Simulation summary

monoclinic Zr<sub>7</sub>C<sub>3</sub>Se<sub>6</sub> (C2/m) by r2SCAN meta-GGA -> shear modulus G 74 GPa, Young's modulus of elasticity 182 GPa
orthorhombic AgLaSrTe<sub>3</sub> (Pnma) by r2SCAN meta-GGA -> shear modulus G 17 GPa, Young's modulus of elasticity 45 GPa